DFT results

| Formula | Symmetry | System | Theory | Remark | Result |
|---|---|---|---|---|---|
| Si | Fd-3m | Be interstitial at the 30° Shockley partial dislocation, Burgers vector 1/6⟨112⟩, line along ⟨110⟩, glide plane (111), core structure: glide set, with its core atoms paired along the line, one defect per 15.4 Å of line | r²SCAN | - | Be nearest-neighbour distance at the dislocation core (q = 0) 2.15 angstrom; Löwdin atomic charge of Be at the dislocation core (defect charge state 0) 1.33 e; lowest-energy site to core center distance (q = 0) 0.9 angstrom; ΔV/V (Voronoi) of its most favorable site in the clean core (q = 0) 1.1 % |
| reaction 2 Ni(iPr-amd)2(g) + 3/2 SiH3Cl(g) → Ni2Si(s) + 4 CH3CH(CH3)NC(CH3)NC(CH3)CH3(g) + 1/2 SiHCl3(g) + 4 H2(g) | - | iPr-amd: N,N'-diisopropylacetamidinate | optB88-vdW//rev-vdW-DF2 | this method missed its lab check, putting depositions too far uphill | reaction energy (electronic) 0.11 eV; Gibbs free energy of reaction at 200 °C and 1 bar partial pressure of each gas -4.42 eV; Gibbs free energy of reaction at 300 °C and 1 bar partial pressure of each gas -5.21 eV; Gibbs free energy of reaction at 400 °C and 1 bar partial pressure of each gas -6.00 eV |
| SiH3Cl adsorbed on Si-terminated MnP-type RhSi(011) (axes b < a < c) precovered with 4.4 PF3 per nm² | - | supercell area of 1.58 nm² | rev-vdW-DF2 | an adsorbed state may be short-lived | Si-H bond length of the adsorbed species 1.49 angstrom; Si-Cl bond length of the adsorbed species 2.08 angstrom |
| amorphous In-Ga-Zn-O (In:Ga:Zn = 1:1:2) | - | In atom (bonded to 5 O and 1 H; to 6 O without the defect; 2.04 Å from the defect) at an O vacancy holding one H (charge +1; as H on metal; the missing O was bonded to 2 In and 2 Zn; nearest metals Zn at 1.7 Å, In at 2.2 Å, In at 2.5 Å, Zn at 2.7 Å and Ga at 3.2 Å) | HSE06 on r2SCAN geometries | such values missed their lab check, which had only other elements; a learned potential made the glass; the sign means little, as η is near 1 | indium-115 quadrupolar coupling C_Q 222 MHz |
| Ti2AlC | P63/mmc | Ca on Al's site | r²SCAN | not checked against measurements | Ca impurity formation energy, referenced to bulk Ca and bulk Al 2.37 eV |
| clean AlN(10-10) | - | O atom (bonded to N, and to Al of the surface) of intact adsorbed N2O, surface coverage 1.08 nm⁻² | r2SCAN ΔSCF on r2SCAN+rVV10 geometries | not checked against measurements | O 1s core-level shift (CLS) from the line of O bound to N in gas-phase N<sub>2</sub>O -5.33 eV; initial-state contribution to the oxygen 1s chemical shift from oxygen bonded to nitrogen in N<sub>2</sub>O vapour -2.57 eV; final-state contribution to the O 1s core-level shift relative to O bonded to N in gas-phase N<sub>2</sub>O -2.76 eV |
| the aqueous cleavage of the Si-N bond of Si(OH)3-NHSiH3 (a cluster model of silicon nitride) by F⁻ | - | 4 further explicit waters, etchant at 1 mol/L, associative path | PBE0-D3(BJ)/SMD//B3LYP-D4 | this method missed its lab check; ωB97M-V's Si-N barriers are far below those from measured etch rates | Gibbs free energy of activation ΔG‡ at 25 °C for the greatest climb from the reactants or any previously reached minimum 54.4 kJ mol⁻¹; log10 of the Eyring rate constant per bond (s⁻¹) at 25 °C and 1 M etchant 3.3 |
| nitrided SiO2 on Si0.75Ge0.25(110) strained to Si | - | O atom (bonded to 2 Si at 1.61 to 1.66 Å with an angle of 145°; 3.4 Å from the defect's centre; 0.5 Å into the amorphous SiO2 from the interface) at a Si dangling bond (backed by two Si and one Ge) (charge 0; spin moment 1 μB; 1.0 Å into the Si0.75Ge0.25 from the interface) in a stack | r2SCAN ΔSCF on HSE06 geometries | atoms' shifts narrowly missed their lab check; one small model of the interface; the mean of any spin-split line | O 1s core-level shift relative to the same atom in the defect-free structure 0.00 eV |
| bilayer of a-SiO<sub>2</sub> on top of a-InGaZnO<sub>4</sub> | - | O atom (bonded to 2 Ga at 1.81 to 1.82 Å with an angle of 151°; 1.9 Å from the defect's centre; 3.9 Å into the amorphous InGaZnO4 from the interface) at a Ga vacancy with added 2 H (charge -1; 2.4 Å into the amorphous InGaZnO4 from the interface) in a stack | PBEsol ΔSCF on HSE06 geometries | atoms' shifts narrowly missed their lab check; one small model of the interface; includes a wider rearrangement of the stack; atoms move off their sites | O 1s core-level shift relative to the same atom in the defect-free structure -0.94 eV; initial-state component of the O 1s CLS vs. the same atom in the defect-free cell -0.91 eV; final-state contribution to the O 1s core-level shift relative to the same atom without the defect -0.03 eV |
| isolated Mn adatom at the B-type step (triangular microfacet) on Ir(111) | - | - | RPBE | the same calculation in r2SCAN+rVV10 missed its lab check on metal adatoms | adsorption energy at the base of the step, with respect to an isolated atom (negative means binding) -3.934 eV |
| amorphous ternary oxide containing gallium and zinc in a mole ratio of 5 to 1 | - | O atom (bonded to 4 Ga; 3.01 Å from the defect) at an O vacancy (charge 0; the missing O was bonded to 3 Ga; nearest metals Ga at 1.6 Å, Ga at 1.7 Å, Ga at 2.1 Å, Zn at 2.8 Å and Ga at 3.0 Å) | HSE06 on r2SCAN geometries | such values missed their lab check; a learned potential made the glass | ¹⁷O quadrupolar coupling constant C_Q -1.99 MHz |
| SiH2CH3 adsorbed on Co/Si-terminated CoSi(100) precovered with 13.7 Si per nm² | - | 1.17 nm² cell | optB88-vdW//rev-vdW-DF2 | the same calculation in rev-vdW-DF2 missed its lab check on clean surfaces | formation energy w.r.t. CH<sub>4</sub>(g) + SiH<sub>4</sub>(g) + H<sub>2</sub>(g) -0.67 eV; change in adsorption energy relative to the clean surface (positive = weaker binding) 0.19 eV |
| amorphous In-Ga-Zn oxide (In:Ga:Zn = 2:3:1) | - | Ga atom (neighbours O at 1.82, 1.83, 1.85 and 1.93 Å; nearest metal In at 3.03 Å; 2.91 Å from the defect) at interstitial H (charge +1; as a hydroxyl; nearest metals Ga at 2.4 Å, Ga at 2.5 Å, Ga at 2.9 Å, Ga at 2.9 Å and In at 3.4 Å) | LAK on r2SCAN geometries | such values missed their lab check; a learned potential made the glass | ⁷¹Ga NMR quadrupolar coupling parameter C_Q 19.2 MHz; asymmetry parameter η of the electric field gradient tensor 0.17 |
| bare Pd(111) surface | - | ordered monolayer of the amine C8H19N (R-NH2 → RNH2*, R = octyl), packing density 5.09 molecules/nm², 1 per supercell | r2SCAN+rVV10 on rev-vdW-DF2 geometries | not checked against measurements; r2SCAN+rVV10's magnetism here may be an artefact | SAM formation energy per molecule vs the unfunctionalized surface and gas-phase precursor (negative if exothermic) -1.52 eV; WF of the uncoated surface 5.34 eV |
| TaC | Fm-3m | in tension along [111], other stresses relaxed | r²SCAN | past the first instability in r2SCAN | interatomic distance of the most elongated Ta-C neighbor pair at 12.5% strain in tension 2.290 angstrom; interatomic distance of the most elongated Ta-C neighbor pair at 15% strain in tension 2.305 angstrom; interatomic distance of the most elongated Ta-C neighbor pair at 17.5% strain in tension 2.320 angstrom; interatomic distance of the most elongated Ta-C neighbor pair at 20% strain in tension 2.336 angstrom; interatomic distance of the most elongated Ta-C neighbor pair at 22.5% strain in tension 2.353 angstrom; interatomic distance of the most elongated Ta-C neighbor pair at 25% strain in tension 2.370 angstrom |
| amorphous InGaZnO<sub>4</sub> bearing 6.9 OH groups per square nanometer | - | surface Ga atom (bonded to 3 O, and to N of the adsorbate; 1.1 Å below the adsorbate-free surface's top heavy atom) beside intact adsorbed SiH2(NHtBu)2, surface coverage 0.43 nm⁻² | r2SCAN on r2SCAN+rVV10 geometries | one small patch, and a learned potential made the glass; the surface is metastable, as it has a lower form; a bond of the surface opens | ground-state Bader charge of Ga 1.84 e; final-state partial charge on Ga from Bader analysis, including the charge of the core hole 2.21 e |
| amorphous ternary oxide containing gallium and zinc in a mole ratio of 1 to 1 | - | nearest metal to an H on metal at an O vacancy holding two H (charge +2) | LAK ΔSCF on r2SCAN geometries | not checked against measurements; a learned potential made the glass; without the cell's charged background, about 0.2 eV higher per unit of positive charge; some sites include a lasting rearrangement of the glass | average Ga 2p chemical shift at 7 gallium sites from the mean gallium binding energy in the defect-free film 0.43 eV; minimum Ga 2p core-level binding-energy shift over 7 Ga sites (relative to the Ga mean in the defect-free film) 0.06 eV; highest Ga 2p core-level shift among 7 Ga sites, relative to the mean Ga 2p binding energy of the defect-free film 0.68 eV |
| β-Si<sub>3</sub>N<sub>4</sub>(0001) (OH: 6.0 nm⁻², NH: 6.0 nm⁻²) | - | etch step (*N)2(*NH)Si(OH) + HF(g) + NH3(g) → (*N)2(*NH)SiF + H2O(g) + NH3(g) (HF replacing OH, with NH3 as the proton's relay), cell area 1.50 nm² | HSE06-D3(BJ)//r2SCAN+rVV10 | not checked against measurements; the surface is metastable, as it has a lower form | E<sub>rxn</sub> (non-interacting products minus non-interacting reactants) -0.26 eV; energy of reaction from infinitely separated reactants to surface-bound products prior to desorption -1.33 eV; energy to remove the two co-adsorbed product molecules to the gas phase 1.06 eV |
| the transition state of the gas-phase silylation Sb(N(CH3)2)3 + SiH4 → Sb(N(CH3)2)2(SiH3) + HN(CH3)2 | - | singlet path | ωB97X-D3(BJ) | - | modulus of the imaginary frequency ω‡ 979 cm⁻¹; sum of Hirshfeld atomic charges Σq over the fragment from reactant 1 0.35 e |
| clean Rh(111) surface | - | Cl atom (bonded to W; one of 2 alike) of intact adsorbed WCl6, surface coverage 1.01 nm⁻² | r2SCAN ΔSCF on r2SCAN+rVV10 geometries | not checked against measurements; at best metastable, as a reacted form is lower; a charge-transfer final state, so the main line may lie higher | Cl 2p3/2 binding energy shift relative to Cl bonded to W in gas-phase WCl<sub>6</sub> (work function of the adsorbate-free surface added) -3.17 eV; electronic relaxation part of the work-function-corrected chlorine 2p3/2 XPS shift vs. Cl attached to W in WCl<sub>6</sub> vapour (Φ of the adsorbate-free surface added) -2.04 eV |
| A-La<sub>2</sub>O<sub>3</sub> | - | N-on-O substitution (NO), spin state with total moment 0 μB for defect charge +7 and 1 μB for defect charge +6, metastable form of the defect at charge +6 | HISS | it has rearranged away from the named sites; one charge is never the lowest (negative U); an unsure charge correction; such values missed their lab check | lattice relaxation energy in charge state +7, starting from the relaxed structure of charge state +6 1.24 eV; Huang–Rhys factor for lattice relaxation after the charge-state change +6 → +7, evaluated in charge state +7 63; effective phonon energy at charge +7, +7/+6 configuration coordinate 16 meV; lattice relaxation energy in charge state +6, starting from the relaxed structure of charge state +7 1.24 eV; Huang–Rhys factor for lattice relaxation after the charge-state change +7 → +6, evaluated in charge state +6 64; effective phonon energy at charge +6, +7/+6 configuration coordinate 16 meV |
| CNC(CH3)NC* → CNC(CH2)NC* + H* on Ni(111) | - | - | RPBE//rev-vdW-DF2 | not checked against measurements | ΔE of reaction with adsorbates at infinite separation 0.76 eV |
| TaN | P-6m2 | Sb-on-Ta substitution (SbTa) | PBEsol on r2SCAN geometries | not checked against measurements | Sb impurity formation energy, referenced to bulk Sb and bulk Ta 5.58 eV |
| reaction in which H<sub>2</sub>O<sub>2</sub> oxidises the Ge–Ge bond of the germanium model fragment GeH<sub>2</sub>(GeH<sub>3</sub>)-GeH<sub>3</sub> in an aqueous medium | - | oxidation by a one-step mechanism, 1 mol dm⁻³ etchant, 2 explicit water molecules added | r2SCAN-D4/SMD//B3LYP-D4 | this method missed its lab check | relative Gibbs energy of the pre-reactive complex (25 °C, separated reactants as zero) 26.6 kJ mol⁻¹; Gibbs energy barrier ΔG‡ from separated reactants, Ge-Ge and O-O rupture with 2 Ge-O bonds formed, 25 °C 138.8 kJ mol⁻¹; product-complex free energy at 25 °C, referenced to the free reactants -325.3 kJ mol⁻¹ |
| amorphous ternary oxide containing indium and zinc in a mole ratio of 1 to 1 | - | Zn atom (bonded to 4 O at 1.97 to 2.08 Å), quenched sample no. 6, free of defects | LAK on r2SCAN geometries | such values missed their lab check; a learned potential made the glass | ⁶⁷Zn quadrupolar coupling constant C_Q 31.9 MHz |
| ZrN(100), initially unterminated, after 1.2 N/nm² were exchanged for 2 O each | - | removal of one surface atom as ZrO2(g), 0.84 nm² supercell | r2SCAN+rVV10 | not checked against measurements; an upper bound | lowest removal energy found among the sites, with any ligands supplied by the surface 9.18 eV |
| clean m-HfO<sub>2</sub>(001) | - | Si atom (bonded to 4 Cl, and to 2 O of the surface) of intact adsorbed SiCl4, surface coverage 0.95 nm⁻² | HSE06 ΔSCF on r2SCAN+rVV10 geometries | its lab check passed, but had no case like this; the surface is metastable, as it has a lower form; at best metastable, as a reacted form is lower | binding energy E<sub>b</sub> of the silicon 2p3/2 level with respect to the vacuum level of the surface without adsorbates (calibrated to one measured line) 108.12 eV |
| wurtzite BeO | P6<sub>3</sub>mc | Sb-on-Be substitution (SbBe), charge state +3, free-carrier scattering neglected, defect concentration 1 × 10²⁰ cm⁻³, directionally averaged | r2SCAN + T-matrix and Boltzmann transport | this method missed its lab check on dopants that give free carriers; the defect's scattering is probably a little low; its structure depends on the supercell's size | lattice thermal conductivity at room temperature with defect scattering from force-constant changes only 146 W/m·K |
| Al<sub>2</sub>O<sub>3</sub>/cation-terminated In<sub>0.5</sub>Ga<sub>0.5</sub>As(001) | - | Al atom (bonded to 3 O at 1.70 to 1.80 Å and 1 In at 2.79 Å; 1.9 Å from the defect's centre; 2.6 Å into the amorphous Al2O3 from the interface) at an O vacancy (charge 0; 0.8 Å into the amorphous Al2O3 from the interface) in a stack | PBEsol ΔSCF on HSE06 geometries | atoms' shifts narrowly missed their lab check; one small model of the interface; the alloy is an ordered stand-in; atoms move off their sites; the frozen core made Al's shifts 12% off in test molecules | Al 2p core-level shift relative to the same atom in the defect-free structure -0.54 eV; initial-state component of the Al 2p CLS vs. the same atom in the defect-free cell 0.21 eV; final-state contribution to the Al 2p core-level shift relative to the same atom without the defect -0.75 eV |
| α-Al2O3 | R-3c | Cl on O's site next to Ga on Al's site, charge +1 | r²SCAN | such values missed their lab check, which had only other elements | initial-state Al 2p core-level binding-energy shift relative to the perfect crystal (single atom 2.4 Å from the defect center, lower value of the 2 inequivalent sites at that distance) 0.54 eV; initial-state ΔE<sub>B</sub>(Al 2p) w.r.t. perfect crystal (one atom at r = 2.4 Å from defect center, higher-valued of 2 site types at this r) 0.67 eV; ΔE<sub>B</sub>(Al 2p) w.r.t. perfect bulk (initial-state approx., 1 atom, 3.0 Å from defect center) 0.52 eV; ΔE<sub>B</sub>(Al 2p) w.r.t. perfect bulk (initial-state approx., 1 atom, 3.5 Å from defect center) 0.36 eV |
| wurtzite ZnO | P63mc | Mn on Zn's site, charge 0, spin 5/2, about C3v symmetry, nucleus: O with 3 Zn at 1.96 to 1.97 Å and 1 Mn at 2.04 Å, 2.04 Å from the atom with the most spin | HSE06 | - | PAW-sphere p spin population of the atom 0.034 electrons |
| Zn adatom on W(211) | - | - | transition-state theory on PBEsol | the same calculation in r2SCAN+rVV10 missed its lab check on barriers | surface-diffusion hop rate per path, lowest-barrier direction, 25 °C 4.6e+06 s⁻¹; surface-diffusion hop rate per path, lowest-barrier direction, 100 °C 6.4e+07 s⁻¹; surface-diffusion hop rate per path, lowest-barrier direction, 250 °C 1.3e+09 s⁻¹; surface-diffusion hop rate per path, lowest-barrier direction, 400 °C 6.8e+09 s⁻¹ |